Compound  Space group  Method  Result  measured
BaSr₄Al₉  #166  PET-MAD-S 1.6 (machine-learned potential)  isotropic shear modulus μ (Hill approximation) 33.37 GPa; Hill-averaged Young's modulus 79.74 GPa; C11 87.40 GPa; C12 19.87 GPa; C13 22.86 GPa; C33 85.76 GPa  -
fcc Pd  -  LDA  ħω_p (directional average) 7.700 eV; ρ × λ (directional average) 3.939 10⁻¹⁶ Ω m²  plasma energy = 6.5 eV (crystalline, Drude range up to 0.16 eV, damping 0.16 eV, optical)